Calculated properties

amorphous phase of In-Ga-Zn-O with 1:4:1 cation stoichiometry, O atom (bonded to 3 Ga; 2.56 Å from the defect) at an O vacancy (charge +2; the missing O was bonded to 2 Ga and 1 Zn; nearest metals Ga at 2.1 Å, Ga at 2.4 Å, Ga at 2.8 Å, Ga at 3.0 Å and Zn at 3.2 Å)
functional: HSE06 on r²SCAN geometries
remark: such values missed their lab check; a learned potential made the glass
¹⁷O quadrupole coupling C_Q (eQV_zz/h): 6.45 MHz

bare iridium (111) substrate, band of the C-C stretch of CH3 bonded to C (one mode per cell) at the reacting site before the step Et* + H* → C2H6 (earlier: C2H6 dissociates at a bond to H), cell covering 1.0 square nanometres
functional: rev-vdW-DF2
remark: such values missed their lab check in r2SCAN+rVV10
harmonic frequency ω: 1001 cm-1

4H-SiC, pair made of a boron substitutional on carbon and a magnesium substitutional on silicon, at the hexagonal Si site and the quasi-cubic C site, total magnetic moment 2 μB (charge +1) and 1 μB (charge 0), metastable state of charge +1
functional: HSE06
remark: one charge is never the lowest (negative U)
(+/0) defect level above the top of the valence band: 0.27 eV
donor ionization energy (+/0): 2.87 eV

α-Al2O3, pair made of a lanthanum substitutional on aluminum and hydrogen at an interstitial site, charge 0, spin 1/2, about C1 symmetry, nucleus: La with 9 O at 2.14 to 2.89 Å and 1 H at 2.82 Å, part of the defect, 2.82 Å from the atom with the most spin
functional: HSE06
remark: this charge is never the stable one; the isotropic part lacks core polarization
¹³⁹La isotropic hyperfine coupling constant: -11.1 MHz
¹³⁹La dipolar hyperfine term A_dip (A∥ = A_iso + 2A_dip): -0.81 MHz

zinc blende GaAs, pair made of antisite arsenic on the gallium sublattice and hydrogen at an interstitial site, q = -1, C3v
functional: HSE06 at r²SCAN's lattice
defect bond length d_H-As from a single-k-point calculation in the 64-site supercell: 1.576 angstrom

zircon-type HfSiO4, sulfur at an interstitial site, lowest-energy state along the hop path
functional: PBEsol
remark: not checked against measurements
lowest principal value of the elastic dipole tensor for q = +2, E_F = E_VBM (positive = expansive): 3.6 eV
middle principal elastic dipole moment at charge +2, Fermi level at VBM (sign convention: positive expands the crystal): 16.7 eV
elastic dipole tensor, max. principal value (q = +2, E_F at VBM, > 0 for expansion): 29.2 eV

Co [P63/mmc, no. 194], isolated [2-1-10] nanowire with a diameter of 1.52 nm, made, 43 atoms per unit cell
functional: RPBE on rescaled PBEsol geometries
remark: not checked against measurements
energy per atom relative to the bulk crystal at 0 K: 0.385 eV atom⁻¹
excess energy normalized by the nominal surface area at 0 K: 2.16 J/m2

bare Cu(110), Cl atom (in Cl4Mo; bonded to Mo, and to Cu of the surface; one of 2 alike) of the adsorbed product of the step MoCl5 → MoCl4* + Cl*, coverage 0.93 per nm²
functional: r²SCAN+rVV10
remark: the product may have lower forms
bond distance R(Cl–Mo): 2.43 angstrom
Cl–Cu bond length to the surface: 2.24 angstrom
Δz above the uppermost heavy atom of the adsorbate-free surface: 2.3 angstrom

amorphous InGaO_x (In/Ga = 1/1), O atom (bonded to 3 In and 1 Ga; 2.78 Å from the defect) at an O vacancy with one H 2.1 Å away (charge -1; as H on metal; the missing O was bonded to 2 In and 1 Ga; the metals nearest to the vacant site are Ga at 1.6 Å, In at 2.0 Å, In at 2.2 Å, In at 3.7 Å and Ga at 3.7 Å)
functional: r2SCAN
remark: not checked against measurements; a learned potential made the glass; it may ionize in a larger cell; metals trap two of the electrons, and in HSE06 such forms are almost never as stable as charge +1; without the cell's charged background, about 0.2 eV higher per unit of positive charge; with the core hole its sign may differ
O 1s binding energy shift in the initial-state approximation, relative to the O mean in the pristine film: 0.31 eV
initial-state O 1s core-level binding energy shift relative to the same atom in the defect-free structure: -0.25 eV

amorphous In-Ga-Zn oxide (In:Ga:Zn = 1:3:6), Ga atom (bonded to 4 O; to 5 O without the defect; 3.78 Å from the defect) at an O vacancy (charge +2; the missing O was bonded to 3 In and 1 Zn; nearest metals Zn at 2.4 Å, In at 2.4 Å, In at 2.5 Å, In at 2.7 Å and In at 2.9 Å)
functional: HSE06 on r²SCAN geometries
remark: such values missed their lab check; a learned potential made the glass; includes a lasting rearrangement of the glass
⁷¹Ga quadrupole coupling constant (C_Q): 21.2 MHz

(101)-oriented alpha-cristobalite SiO2 with 4.9 Q3 Si-OH surface sites per nm², band of the antisymmetric Hf-N stretch of N bonded to two C and Hf (mixed with the rock of CH3 bonded to N; symmetric N-C stretch of CH3 bonded to N; one mode per cell) at the reacting site after the step O-H* + HfCp(NMe2)3 → O-Hf(NMe2)3* + CpH, cell covering 1.6 square nanometres
functional: rev-vdW-DF2
remark: not checked against measurements; the product may have lower forms
IR band intensity per simulation cell (electric field along the surface normal): 0.9 km/mol

V2AlC [P63/mmc, no. 194], N bound to the Al vacancy, 2 Al and 2 V around the nitrogen atom
functional: r2SCAN
partial charge on nitrogen from Bader analysis: -1.94 e
QTAIM atomic basin volume of N: 14.4 Å3

monoclinic HfO2 [P21/c, no. 14], pair made of a silicon substitutional on hafnium and hydrogen at an interstitial site, spin magnetic moments of 0 and 1 μB in charge states +1 and 0, respectively
functional: DD-r²SCAN + one-dimensional multiphonon theory with HSE06 coupling
remark: one charge is never the lowest (negative U); one vibration describes it poorly; from an extrapolated curve; other routes probably dominate; such values missed their lab check badly, and real capture can be far faster
σ_n (direct multiphonon, 300 K, q = +1): 2e-16 cm²

the reaction Rh(CH3)(CO)2* → Rh(CO)2* + CH3* on Rh(100)
functional: rev-vdW-DF2
remark: this method puts whole depositions too far uphill
reaction energy for separately adsorbed reactants and products: -0.19 eV

amorphous InZnO_x (In/Zn = 2/1), O atom (bonded to 4 In; 2.56 Å from the defect) at an O vacancy holding two H (charge +2; as one H on metal and a hydroxyl; the missing O was bonded to 4 In; nearest metals In at 1.9 Å, In at 2.0 Å, In at 2.4 Å, In at 2.6 Å and In at 3.3 Å)
functional: r2SCAN
remark: such values missed their lab check; a learned potential made the glass; includes a lasting rearrangement of the glass
¹⁷O quadrupole coupling C_Q (eQV_zz/h): 1.78 MHz
quadrupolar asymmetry: 0.33

O interstitial near the interface of SiO2 on the (0001) and (000-1) faces of 4H-SiC, model 3, 0.7 Å into the amorphous SiO2 from interface 1, the Si face, (0001), of 4H-SiC against SiO2, bonded to 1 C + 1 Si at charge +2, bonded to 2 Si at charge -2
functional: HSE06
remark: one site in one model; a metastable level; this method missed its lab check
ε(+1/0) − E_VBM, a-SiO2: 2.83 eV
(+1/0) charge transition level below the CBM of amorphous SiO2: 4.64 eV